DFT results

BaLaAlO$_4$ in I4mm, on the lattice of SrLaAlO4 by DFT-PBEsol (remark: without LO-TO splitting) → ω$_{max}$(Γ) 674 cm^-1
ScCu$_2$InO$_4$ in C2/m, +2% biaxial strain in the (010) plane by DFT-PBEsol → conduction-band effective mass 0.49 m_0
BaTiO3 in Amm2, +3.6% biaxial strain in the (001) plane by DFT (LDA) → longest Ti bond length in the first coordination shell 2.143 Å, perpendicular strain ε$_⊥$ along the (001) normal -1.640 %
rock-salt HfN in Fm-3m by PW91 (remark: without LO-TO splitting) → ω$_{max}$(Γ) 486 cm^-1